First-principles data

We ran MACE-MPA-0+D3(BJ) (machine-learned potential) on tetradymite-type Bi$_2$Te$_2$Se (+1.5% uniaxial strain along [1-100]) and found that its energy relative to the unstrained cell is 0.946 meV/atom and its uniaxial stress, positive in tension is 0.632 GPa.
We ran PET-MAD-S 1.6 (machine-learned potential) on V2Pd3 in I4/mmm (-3% uniaxial strain along [110]) and found that its energy relative to the unstrained cell is 5.750 meV/atom and its uniaxial stress, positive in tension is -4.149 GPa.
We ran PET-OMAD-S (machine-learned potential) on L12 TiPt$_3$ in Pm-3m (-3% uniaxial strain along [110]) and found that its energy relative to the unstrained cell is 15.06 meV/atom and its uniaxial stress, positive in tension is -11.57 GPa.
When rhombohedral cadmium cyanamide (CdCN$_2$) in R-3m (-2.4% biaxial strain in the (0001) plane, other dimensions held) is calculated with vdW-DF3-opt1, the energy relative to the unstrained cell is 9.509 meV/atom and the mean in-plane stress, positive in tension is -4.896 GPa.
When rhombohedral VPt$_2$Al$_4$ in R-3m (+2% uniaxial strain along [1-100]) is calculated with SevenNet-l3i5 (machine-learned potential) (remark: not the ground state), the energy relative to the unstrained cell is 2.184 meV/atom and the uniaxial stress, positive in tension is 2.218 GPa.
We ran PET-MAD-S 1.6 (machine-learned potential) on tetragonal HfTiCu in P4/nmm (-0.75% biaxial strain in the (110) plane) and found that its energy relative to the unstrained cell is 1.120 meV/atom and its mean in-plane stress, positive in tension is -1.403 GPa.
When tetragonal ordered Cs$_{0.5}$Rb$_{0.5}$H in P4/mmm (-2.4% biaxial strain in the (110) plane) is calculated with PBEsol, the energy relative to the unstrained cell is 3.368 meV/atom and the mean in-plane stress, positive in tension is -0.928 GPa.
When Ba2Pt4GeSb3 in P-4m2 (+2.4% biaxial strain in the (110) plane) is calculated with r2SCAN, the energy relative to the unstrained cell is 9.273 meV/atom and the mean in-plane stress, positive in tension is 2.533 GPa.
When CeAuGe in P63mc (-2.4% biaxial strain in the (11-20) plane, other dimensions held) is calculated with PBEsol (remark: doubtful), the energy relative to the unstrained cell is 18.08 meV/atom.
When trigonal BaZn$_2$As$_2$ in P-3m1 (+2% biaxial strain in the (0001) plane, other dimensions held) is calculated with PET-OMAD-S (machine-learned potential), the energy relative to the unstrained cell is 7.019 meV/atom and the mean in-plane stress, positive in tension is 2.338 GPa.
We ran r2SCAN on rhombohedral Mg$_3$Hg$_4$Se$_2$Te$_5$ in R3m (+0.8% uniaxial strain along [0001]) and found that its energy relative to the unstrained cell is 0.342 meV/atom and its uniaxial stress, positive in tension is 0.433 GPa.
When fergusonite yttrium niobate in C2/c (-1.5% biaxial strain in the (010) plane) is calculated with PBEsol, the energy relative to the unstrained cell is 6.269 meV/atom and the mean in-plane stress, positive in tension is -5.485 GPa.
We ran MACE-MPA-0 (machine-learned potential) on rhombohedral iridium trioxide (IrO$_3$) in R-3c (+2% biaxial strain in the (11-20) plane) and found that its energy relative to the unstrained cell is 6.236 meV/atom and its mean in-plane stress, positive in tension is 4.243 GPa.
We ran MACE-MPA-0 (machine-learned potential) on tetragonal Hf$_2$Ni$_2$AlAs in I-42d (+2% uniaxial strain along [001]) and found that its energy relative to the unstrained cell is 3.335 meV/atom and its uniaxial stress, positive in tension is 3.131 GPa.
When Fe13Ge3 in Pm-3m (+3% uniaxial strain along [111]) is calculated with PBEsol (remark: doubtful), the energy relative to the unstrained cell is 9.608 meV/atom.
We ran CHGNet 0.3.0 (machine-learned potential) on orthorhombic Nb$_3$Zr$_2$W$_3$ in Immm (+3.6% shear strain between [100] and [001]) and found that its energy relative to the unstrained cell is 2.931 meV/atom and its shear stress is 1.354 GPa.